Calculated properties

a substrate-free HfO2 film 8 cation layers thick, cut parallel to the (100) plane of the tetragonal P42/nmc crystal (indexed on a 3.6 × 3.6 × 5.2 Å cell, bare) was studied in HSE06 on r2SCAN+rVV10 geometries (remark: not checked against measurements), where its bulk energy of the parent phase with respect to monoclinic P21/c bulk equals 154.7 meV per cation.